First-principles data

Within r2SCAN, γ-TiCu (P4/nmm) ([100]–[001] shear strain: +1.5%) is found to have a lowest optical phonon at the zone centre (negative if imaginary) of 178.3 cm⁻¹.

Within PET-OMat-S (machine-learned potential), Zr2NbNi2 (Immm) is found to have a lowest optical phonon at the zone centre (negative if imaginary) of 89.22 cm⁻¹.